Simulation summary

Q: What does B3PW91 give for WMoS4 (P-6m2)?
A: The calculated direct band gap is 2.595 eV.
When Mo0.5W0.5S2 (alloy, P63/mmc) is measured, the smallest direct gap is 1.86 eV (300 K, A exciton transition energy, exciton binding not added).

Task: estimate the GGA-PBEsol result for HfZr2Nb2N5 (Cm) (under uniaxial strain of +1.5% in the [010] direction).
Answer: mean density of states in a window of roughly ±0.2 eV centred on E_F 0.318 states/eV per atom and axial stress under uniaxial loading (tensile positive) 5.823 GPa